Calculated properties

At the ωB97M-V/SMD//B3LYP-D4 level, NH<sub>3</sub>-assisted hydrolysis of the Ge–Si bond in the SiGe cluster model Ge(SiH<sub>3</sub>)(OH)<sub>2</sub>-SiH<sub>3</sub> in aqueous solution (3 additional explicit H₂O, etchant at 1 mol L⁻¹, associative reaction path) (remark: this method missed its lab check; the vibrations don't confirm a saddle) shows a free energy of the second transition state (Ge–Si bond breaking) relative to the isolated reactants at 25 °C of 107.1 kJ/mol.
According to r²SCAN-D4/SMD//B3LYP-D4, the aqueous Si(OSiH<sub>3</sub>)<sub>2</sub>(OCH<sub>3</sub>)-OSiH<sub>3</sub> + HF reaction (Si–O cleavage, SiO<sub>2</sub> cluster model) (3 additional explicit H₂O, etchant at 1 mol L⁻¹, associative reaction path) (remark: this method missed its lab check; in ωB97M-V/SMD it lies below a neighboring minimum, so is no barrier from that side) has a G(TS2) − G(separated reactants) for H transfer at 25 °C of 37.3 kJ/mol and a free energy of the third transition state (Si-O bond breaking) with respect to the isolated reactants at 25 °C of 46.1 kJ/mol.
At the ωB97M-V/SMD//B3LYP-D4 level, the aqueous cleavage of the B-O bond of B(OH)2-OPO(OH)2 (a cluster model of borophosphosilicate glass) by water (associative pathway in pure water, 3 extra explicit H2O) (remark: this method missed its lab check; in ωB97M-V/SMD it lies below a neighboring minimum, so is no barrier from that side) shows a G(TS2) − G(separated reactants) for H transfer at 25 °C of 1.4 kJ/mol.
At the PBE0-D3(BJ)/SMD//B3LYP-D4 level, the aqueous cleavage of the Ga-P bond of Ga(OH)2(H2O)-PH2 (a cluster model of GaP) by water (3 further explicit waters, in pure water, hydrolysis) (remark: this method missed its lab check; in ωB97M-V/SMD it lies below a neighboring minimum, so is no barrier from that side; includes the metal's uptake of water; the metal may hold too few waters) shows a free energy of the second transition state (Ga–P bond breaking) relative to the isolated reactants at 25 °C of 9.0 kJ/mol.
At the ωB97M-V/SMD//B3LYP-D4 level, the aqueous cleavage of the Si-O bond of SiF3-OSO2OH (a cluster model of SiO2 in sulfuric acid) by acid hydrolysis with H3O⁺ (3 additional explicit H₂O, etchant at 1 mol L⁻¹, associative reaction path) (remark: this method missed its lab check; no saddle was found, so a constrained structure stands in for it; probably too high, as the hydronium must stay beside the bond) shows a G<sub>rel</sub>(TS2) at 25 °C (Si–O bond making, isolated reactants = 0) of 17.2 kJ/mol.
At the ωB97M-V/C-PCM//B3LYP-D4 level, the aqueous cleavage of the Ge-H bond of Ge(GeH3)F2-H (a cluster model of germanium) by HF2⁻ (3 further explicit waters, etchant at 1 mol/L, associative path) (remark: this method missed its lab check; in ωB97M-V/SMD it lies below a neighboring minimum, so is no barrier from that side) shows a Gibbs free energy of TS2 (Ge–F bond formation and 2 H transfers) relative to the separated reactants at 25 °C of 56.9 kJ/mol.
At the PBE0-D3(BJ)/SMD//B3LYP-D4 level, the aqueous cleavage of the Ge-Ge bond of GeH(SiH3)2-GeH3 (a cluster model of SiGe) by HF2⁻ (3 further explicit waters, etchant at 1 mol/L, direct path with no adduct) (remark: this method missed its lab check; no saddle was found, so a constrained structure stands in for it; a structure keeps a stray imaginary mode) shows a ΔG<sub>TS2</sub> (Ge-O bond forming + H transfer, T = 25 °C, relative to the free reactants) of 168.0 kJ/mol.
At the ωB97M-V/C-PCM//B3LYP-D4 level, the Si-O bond-breaking reaction of water with the borosilicate glass model SiF<sub>3</sub>-OB(OH)<sub>2</sub> in aqueous solution (associative pathway in pure water, 3 extra explicit H2O) (remark: this method missed its lab check; in ωB97M-V/SMD it lies below a neighboring minimum, so is no barrier from that side) shows a G(TS2) − G(separated reactants) for H transfer at 25 °C of 14.7 kJ/mol and a G(TS4) − G(separated reactants) for Si-O cleavage at 25 °C of 20.5 kJ/mol.
According to ωB97M-V/SMD//B3LYP-D4, aqueous-phase Si–N bond cleavage by H2O in the silicon nitride model cluster Si(OH)<sub>2</sub>F-NHSiH<sub>3</sub> (associative pathway in pure water, 3 extra explicit H2O) (remark: this method missed its lab check; in ωB97M-V/SMD it lies below a neighboring minimum, so is no barrier from that side) has a G(TS2) − G(separated reactants) for H transfer at 25 °C of 44.8 kJ/mol.
At the ωB97M-V/SMD//B3LYP-D4 level, the aqueous cleavage of the Si-Si bond of SiH2(OH)-Si(GeH3)3 (a cluster model of SiGe) by OH⁻ (3 further explicit waters, etchant at 1 mol/L, associative path) (remark: this method missed its lab check; in ωB97M-V/SMD it lies below a neighboring minimum, so is no barrier from that side) shows a Gibbs energy change from the separated reactants to transition state 2 (Si–Si bond scission) at 25 °C of 4.3 kJ/mol.
At the ωB97M-V/SMD//B3LYP-D4 level, Ge-H bond breaking in GeH<sub>3</sub>-H (etch species: OH⁻, solvent: water) (3 additional explicit H₂O, etchant at 1 mol L⁻¹, associative reaction path) (remark: this method missed its lab check; no saddle was found, so a constrained structure stands in for it) shows a free energy of the second transition state (Ge–H bond breaking) relative to the isolated reactants at 25 °C of 117.3 kJ/mol.
According to ωB97M-V/C-PCM//B3LYP-D4, H<sub>2</sub>O<sub>2</sub>-induced Hf–N bond breaking without O–O dissociation at an oxidized hafnium nitride surface in water (cluster model: Hf(OH)<sub>3</sub>-NHHf(OH)<sub>3</sub>) (3 extra explicit H2O, [etchant] = 1 M, incoming ligand coordinates to the metal first) (remark: this method missed its lab check; in ωB97M-V/SMD it lies below a neighboring minimum, so is no barrier from that side; includes the metal's uptake of water; the metal may hold too few waters; forms with a further bridge, which can be much lower, were left out) has a ΔG<sub>TS2</sub> (Hf-O bond forming + H transfer, T = 25 °C, relative to the free reactants) of -196.2 kJ/mol.
At the r²SCAN-D4/SMD//B3LYP-D4 level, Si–C bond scission in Si(OSiH<sub>3</sub>)<sub>2</sub>(OH)-CH<sub>3</sub>, a molecular model of low-k organosilicate glass, via acidic hydrolysis with H<sub>3</sub>O⁺ in water (with 3 extra water molecules treated explicitly, 1 mol L⁻¹ etchant, via a dissociative pathway) (remark: this method missed its lab check; in ωB97M-V/SMD it lies below a neighboring minimum, so is no barrier from that side; probably too high, as the hydronium must stay beside the bond) shows a Gibbs energy of the second transition state relative to the separated reactants (Si-C forms and H transfer, 25 °C) of 170.9 kJ/mol.
According to DLPNO-CCSD(T)/CBS//B3LYP-D4 plus ωB97M-V/SMD solvation, the aqueous cleavage of the Si-O bond of Si(OH)3-OH by HF2⁻ with NH4⁺ (1 M pre-complexed etchant, +3 explicit H2O, associative route) (remark: this method missed its lab check; in ωB97M-V/SMD it lies below a neighboring minimum, so is no barrier from that side) has a G(TS2) − G(separated reactants) for H transfer at 25 °C of 42.8 kJ/mol.
According to PBE0-D3(BJ)/SMD//B3LYP-D4, NH<sub>3</sub>-assisted hydrolysis of the Si–N bond in the silicon nitride cluster model Si(NH<sub>2</sub>)<sub>2</sub>F-NHSiH<sub>3</sub> in aqueous solution (3 additional explicit H₂O, etchant at 1 mol L⁻¹, associative reaction path) (remark: this method missed its lab check; in ωB97M-V/SMD it lies below a neighboring minimum, so is no barrier from that side) has a G(TS2) − G(separated reactants) for H transfer at 25 °C of 14.4 kJ/mol and a ΔG(separated reactants → H-transfer TS3) at 25 °C of -10.8 kJ/mol.
At the ωB97M-V/SMD//B3LYP-D4 level, the aqueous cleavage of the Si-O bond of Si(OH)3-OSi(OH)3 (a cluster model of SiO2) by acid hydrolysis with H3O⁺ (4 further explicit waters, etchant at 1 mol/L, associative path) (remark: this method missed its lab check; in ωB97M-V/SMD it lies below a neighboring minimum, so is no barrier from that side; probably too high, as the hydronium must stay beside the bond) shows a G(TS2) − G(separated reactants) for H transfer at 25 °C of 71.2 kJ/mol.
At the DLPNO-CCSD(T)/CBS//B3LYP-D4 plus ωB97M-V/SMD solvation level, the reaction SiH<sub>2</sub>(OH)-SiH<sub>3</sub> + H2O (Si-Si cleavage, aqueous, Si cluster model) (3 additional explicit water molecules, pure water, direct pathway without an adduct) (remark: this method missed its lab check; in ωB97M-V/SMD it lies below a neighboring minimum, so is no barrier from that side) shows a ΔG‡ of TS2 (2 H transfers) measured from the separated reactants at 25 °C of 88.7 kJ/mol.
According to ωB97M-V/C-PCM//B3LYP-D4, aqueous-phase Si–N bond cleavage by H2O in the silicon nitride model cluster SiF<sub>3</sub>-NHSiH<sub>3</sub> (associative pathway in pure water, 3 extra explicit H2O) (remark: this method missed its lab check; in ωB97M-V/SMD it lies below a neighboring minimum, so is no barrier from that side) has a G(TS2) − G(separated reactants) for H transfer at 25 °C of 16.8 kJ/mol.
At the ωB97M-V/SMD//B3LYP-D4 level, the cleavage of the Si-N bond in Si(NHSiH<sub>3</sub>)<sub>3</sub>-NH<sub>2</sub> (a Si3N4 model cluster) by aqueous F⁻ (3 additional explicit H₂O, etchant at 1 mol L⁻¹, associative reaction path) (remark: this method missed its lab check; in ωB97M-V/SMD it lies below a neighboring minimum, so is no barrier from that side) shows a G(TS2) − G(separated reactants) for H transfer at 25 °C of 38.5 kJ/mol.
At the ωB97M-V/C-PCM//B3LYP-D4 level, Si–N bond rupture upon H<sub>2</sub>SO<sub>4</sub> attack on the silicon nitride model compound Si(NH<sub>2</sub>)<sub>3</sub>-N(SiH<sub>3</sub>)<sub>2</sub> in aqueous media (1 M pre-complexed etchant, +3 explicit H2O, associative route) (remark: this method missed its lab check; in ωB97M-V/SMD it lies below a neighboring minimum, so is no barrier from that side) shows a G(TS2) − G(separated reactants) for H transfer at 25 °C of -47.2 kJ/mol.
According to LC-ωPBE-D3(BJ)/SMD//B3LYP-D4, the aqueous cleavage of the Ge-Si bond of GeH-Si at a corner of a ten-atom cage cut from silicon and capped with H, as on a (111) face, with Si elsewhere (a cluster model of SiGe) by water (3 additional explicit water molecules, pure water, direct pathway without an adduct) (remark: this method missed its lab check; in ωB97M-V/SMD it lies below a neighboring minimum, so is no barrier from that side) has a G(TS2) − G(separated reactants) for H transfer at 25 °C of 183.2 kJ/mol.
At the LC-ωPBE-D3(BJ)/SMD//B3LYP-D4 level, rupture of the Si–O bond of Si(OSiH<sub>3</sub>)(OH)<sub>2</sub>-OSiH<sub>3</sub> (a molecular model of SiO<sub>2</sub>) by H<sub>2</sub>PO<sub>4</sub>⁻-assisted water attack in aqueous medium (3 additional explicit H₂O, etchant at 1 mol L⁻¹, associative reaction path) (remark: this method missed its lab check; in ωB97M-V/SMD it lies below a neighboring minimum, so is no barrier from that side) shows a G(TS2) − G(separated reactants) for H transfer at 25 °C of 52.7 kJ/mol.
According to DLPNO-CCSD(T)/CBS//B3LYP-D4 plus ωB97M-V/SMD solvation, the cleavage of the Si–Ge bond by aqueous F⁻ in the SiH<sub>2</sub>F-GeH<sub>3</sub> cluster model of SiGe (3 additional explicit H₂O, etchant at 1 mol L⁻¹, associative reaction path) (remark: this method missed its lab check; in ωB97M-V/SMD it lies below a neighboring minimum, so is no barrier from that side) has a G<sub>rel</sub>(TS2) at 25 °C (Si–O bond making, isolated reactants = 0) of 47.8 kJ/mol.
At the LC-ωPBE-D3(BJ)/SMD//B3LYP-D4 level, the acid-hydrolytic rupture of the Si–N linkage of Si(OH)<sub>3</sub>-NH<sub>2</sub> (a molecular model of silicon nitride) by H<sub>3</sub>O⁺ in aqueous media (3 additional explicit H₂O, etchant at 1 mol L⁻¹, associative reaction path) (remark: this method missed its lab check; in ωB97M-V/SMD it lies below a neighboring minimum, so is no barrier from that side) shows a G(TS2) − G(separated reactants) for H transfer at 25 °C of -6.5 kJ/mol.